Within r2SCAN+rVV10, an F atom (bonded to W, and to Ru of the surface; F-W 1.99 Å, F-surface Ru 2.25 Å; one of 3 alike) of intact adsorbed WF6 on bare Ru(0001) surface (coverage 0.99 per nm²) is found to have a z coordinate relative to the highest non-hydrogen atom of the slab without adsorbate of 2.2 Å.
Within r2SCAN+rVV10, a C atom (bonded to O and 2 C, and to Rh of the surface; C-O 1.37 Å, C-C 1.47 to 1.52 Å, C-surface Rh 2.12 Å) of intact adsorbed hexafluoroacetylacetone (enol) on bare Rh(111) surface (coverage 1.01 per nm²) is found to have a z coordinate relative to the highest non-hydrogen atom of the slab without adsorbate of 2.0 Å.
Within r2SCAN+rVV10, an F atom (in C4F6, which has no bond to the surface; bonded to C; F-C 1.30 Å; one of 2 alike) of reacted octafluorocyclobutane (split into C4F6 (with no bond to the surface) and 2 × F (on Si)) on clean NiSi(010) slab (Miller indices referred to the Pnma cell with b shortest) (coverage 0.89 per nm²) (remark: the thin slab distorts; the surface is metastable, as it has a lower form; other products may be lower) is found to have a z coordinate relative to the highest non-hydrogen atom of the slab without adsorbate of 3.2 Å.
A Xe atom (no bond to the surface) of reacted XeF2 (split into Xe (with no bond to the surface) and 2 × F (on Si)) on dimerized Si(100) (2×1) with a monolayer of Cl, one on each dimer atom (coverage 0.85 per nm²) was studied in r2SCAN+rVV10 (remark: other products may be lower), where its z coordinate relative to the highest non-hydrogen atom of the slab without adsorbate equals 3.0 Å.
Within r2SCAN+rVV10, a Cl atom (in Cl5Ta; bonded to Ta; Cl-Ta 2.32 Å; one of 3 alike) of reacted TaCl5 (inserted into a surface Si-O bond) on SiO2 (amorphous, dried, strained and exposed Si, free OH: 1.4/nm²) (coverage 0.69 per nm²) (remark: one small patch, and a learned potential made the glass; the surface is metastable, as it has a lower form; other products may be lower) is found to have a z coordinate relative to the highest non-hydrogen atom of the slab without adsorbate of 1.7 Å.
Within r2SCAN+rVV10, an F atom (in C4F5; bonded to C; F-C 1.31 Å; one of 2 alike) of reacted hexafluorobutadiene (split into C4F5 (on N) and F (on Si)) on non-crystalline Si3N4 functionalized with NH2 at 4.3 groups/nm² and NH at 4.3 groups/nm² (coverage 0.86 per nm²) (remark: one small patch, and a learned potential made the glass; the surface is metastable, as it has a lower form; other products may be lower) is found to have a z coordinate relative to the highest non-hydrogen atom of the slab without adsorbate of 1.9 Å.
A Cl atom (in Cl3W; bonded to W, and to 2 Mo of the surface; Cl-W 2.44 Å, Cl-surface Mo 2.60 to 2.65 Å) of the adsorbed product of the step WCl4* → WCl3* + Cl* (earlier: WCl5 dissociates at its bond to Cl) on bare Mo(110) surface (coverage 0.89 per nm²) was studied in r2SCAN+rVV10 (remark: the product may have lower forms), where its z coordinate relative to the highest non-hydrogen atom of the slab without adsorbate equals 2.3 Å.
A Zr atom (in C9H17N2O3Zr; bonded to 2 N and 3 C, and to 2 O of the surface) of the adsorbed product of the step O-Zr(C5H5)(NMe2)2* + O3 → O-Zr(NMe2)2(C5H5O3)* (earlier: ZrCp(NMe2)3 binds at O-H and loses NMe2 as HNMe2) on surface-hydroxylated m-ZrO2(-111) (4.5 OH_br/nm²) (coverage 0.75 per nm²) was studied in r2SCAN+rVV10 (remark: the product may have lower forms), where its z coordinate relative to the highest non-hydrogen atom of the slab without adsorbate equals 1.2 Å.
A Si atom (in Cl2Si2; bonded to Cl and Si, and to 2 Si and 2 Ti of the surface; one of 2 alike) of reacted Si2Cl6 (split into Cl2Si2 (on Si and Ti), 3 × Cl (on Ti) and Cl (on Si and Ti)) on bare C54-TiSi2(001) (coverage 0.64 per nm²) was studied in r2SCAN+rVV10 (remark: the thin slab distorts; the surface is metastable, as it has a lower form; other products may be lower), where its z coordinate relative to the highest non-hydrogen atom of the slab without adsorbate equals 1.7 Å.
A Cl atom (in Cl4Mo; bonded to Mo, and to Hf of the surface; Cl-Mo 2.50 Å, Cl-surface Hf 2.68 Å; one of 2 alike) of the adsorbed product of the step O-H* + MoCl5 → O-MoCl4* + HCl on hydroxylated m-HfO2(-111) slab with 2.3 singly coordinated and 2.3 bridge-bonded OH groups per nm² of surface (coverage 0.76 per nm²) was studied in r2SCAN+rVV10 (remark: the product may have lower forms), where its z coordinate relative to the highest non-hydrogen atom of the slab without adsorbate equals 0.5 Å.
A Nb atom (in Cl3Nb; bonded to 3 Cl, and to 2 Ru and 2 Al of the surface) of reacted NbCl5 (split into Cl3Nb (on Al and Ru) and 2 × Cl (on Al and Ru)) on bare RuAl(110) (coverage 1.00 per nm²) was studied in r2SCAN+rVV10 (remark: other products may be lower), where its z coordinate relative to the highest non-hydrogen atom of the slab without adsorbate equals 2.1 Å.
A Cl atom (bonded to Mo, and to Zn of the surface; Cl-Mo 2.69 Å, Cl-surface Zn 2.34 Å) of intact adsorbed MoO2Cl2 on hydroxylated (0001) slab of wurtzite ZnO (bridging OH: 5.6 nm⁻²) (coverage 0.92 per nm²) was studied in r2SCAN+rVV10 (remark: the slab has an unscreened polarization field; partly dissociated, with a bond stretched by over 18%; a bond of the surface opens), where its z coordinate relative to the highest non-hydrogen atom of the slab without adsorbate equals 1.0 Å.
Within r2SCAN+rVV10, an F atom (bonded to Si, and to W of the surface; F-Si 1.70 Å, F-surface W 2.22 Å) of intact adsorbed SiF4 on bare W(110) (coverage 0.88 per nm²) (remark: partly dissociated, with a bond stretched by over 18%; at best metastable, as a reacted form is lower) is found to have a z coordinate relative to the highest non-hydrogen atom of the slab without adsorbate of 2.2 Å.
Within r2SCAN+rVV10, a Cl atom (bonded to 3 Ta of the surface; Cl-surface Ta 2.52 to 2.63 Å; one of 2 alike) of reacted AlCl3 (split into Al (on Ta) and 3 × Cl (on Ta)) on bare Ta(110) surface (coverage 0.81 per nm²) (remark: other products may be lower) is found to have a z coordinate relative to the highest non-hydrogen atom of the slab without adsorbate of 1.9 Å.
A C atom (in C8H10O2Ru; bonded to O and Ru; C-O 1.20 Å, C-Ru 1.84 Å) of the adsorbed product of the step Ru(dmbd)(CO)3 → Ru(dmbd)(CO)2* + CO* (dmbd = 2,3-dimethylbutadiene) on bare TiN(100) (coverage 0.86 per nm²) was studied in r2SCAN+rVV10 (remark: the product may have lower forms), where its z coordinate relative to the highest non-hydrogen atom of the slab without adsorbate equals 2.6 Å.
Within r2SCAN+rVV10, an F atom (bonded to Ga of the surface; F-surface Ga 1.74 Å) of reacted XeF2 (split into Xe (on Zn) and 2 × F (on Ga)) on bare a-InGaZnO4 (coverage 0.86 per nm²) (remark: one small patch, and a learned potential made the glass; other products may be lower) is found to have a z coordinate relative to the highest non-hydrogen atom of the slab without adsorbate of 0.3 Å.
Within r2SCAN+rVV10, an O atom (in C4MoO4; bonded to C; O-C 1.14 Å; one of 2 alike) of reacted Mo(CO)6 (split into C4MoO4 (on Ir) and 2 × CO (on Ir)) on bare Ir(111) surface (coverage 0.98 per nm²) (remark: other products may be lower) is found to have a z coordinate relative to the highest non-hydrogen atom of the slab without adsorbate of 3.6 Å.
Within r2SCAN+rVV10, a Cl atom (bonded to In; Cl-In 2.36 Å) of intact adsorbed InCl3 on amorphous Al2O3 with 7.2 OH per nm² (coverage 0.90 per nm²) (remark: one small patch, and a learned potential made the glass; the surface is metastable, as it has a lower form; a bond of the surface opens) is found to have a z coordinate relative to the highest non-hydrogen atom of the slab without adsorbate of 2.5 Å.
An O atom (in C9H9O3Ru; bonded to C; O-C 1.15 Å) of the adsorbed product of the step Ru(dmbd)(CO)3 → C9H9O3Ru* + H* (Ru(dmbd)(CO)3 dissociates at a C-H bond of one of the diene's methyls; dmbd = 2,3-dimethylbutadiene) on bare Pt(111) surface (coverage 0.94 per nm²) was studied in r2SCAN+rVV10 (remark: the program warned about the relaxation's electronic state; the product may have lower forms), where its z coordinate relative to the highest non-hydrogen atom of the slab without adsorbate equals 4.5 Å.
Within r2SCAN+rVV10, a Mo atom (bonded to 2 O and 2 Cl, and to 2 Al of the surface) of intact adsorbed MoO2Cl2 on bare Al(111) surface (coverage 0.91 per nm²) (remark: partly dissociated, with a bond stretched by over 18%; at best metastable, as a reacted form is lower) is found to have a z coordinate relative to the highest non-hydrogen atom of the slab without adsorbate of 2.0 Å.
Within r2SCAN+rVV10, a C atom (in C4CoO4; bonded to O and Co; C-O 1.14 Å, C-Co 1.79 Å; one of 2 alike) of reacted Co2(CO)8 (split into 2 × C4CoO4 (on Co and Si)) on adsorbate-free CoSi2(111) cut to expose an intact Si-Co-Si sandwich layer (coverage 0.91 per nm²) (remark: other products may be lower) is found to have a z coordinate relative to the highest non-hydrogen atom of the slab without adsorbate of 3.0 Å.
An F atom (bonded to W; F-W 1.82 Å; one of 2 alike) of intact adsorbed WF6 on bare AlN(10-10) (coverage 1.08 per nm²) was studied in r2SCAN+rVV10 (remark: partly dissociated, with a bond stretched by over 18%; at best metastable, as a reacted form is lower), where its z coordinate relative to the highest non-hydrogen atom of the slab without adsorbate equals 2.6 Å.
A Cl atom (in Cl3Hf; bonded to Hf; Cl-Hf 2.33 Å) of the adsorbed product of the step Si-H* + HfCl4 → Si-HfCl3* + HCl on 4H-SiC(0001) with a full monolayer of hydrogen atop the surface silicon atoms (coverage 1.02 per nm²) was studied in r2SCAN+rVV10 (remark: the product may have lower forms), where its z coordinate relative to the highest non-hydrogen atom of the slab without adsorbate equals 3.8 Å.